{"compound": "methylated amorphous SiO2 with 2.8 × 10¹⁴ Si-CH3/cm² and 1.4 × 10¹⁴ OH/cm² (SiOCH model)", "system": "inhibitor layer of acetic acid (bound by AcOH + OH* → C2H3O2* + H2O), 1.45 nm² cell", "method": "r2SCAN+rVV10", "remark": "this method missed its lab check on layers' densities and losses; another form might fill its gaps; one patch of a glass that a learned potential made; the slab may have a lower form", "saturation coverage θ_sat (filled until no sites remain or further molecules gain over 0.6 eV less than the first) [molecules per nm²]": 0.7}
{"compound": "bare Co(0001)", "system": "inhibitor layer of ethanol (bound by EtOH → C2H5O* + ½ H2), 1.47 nm² cell", "method": "RPBE//r2SCAN+rVV10", "remark": "r2SCAN+rVV10 missed its lab check on layers' densities and losses", "saturation coverage θ_sat (filled until no sites remain or further molecules gain over 0.5 eV less than the first) [molecules per nm²]": 4.1}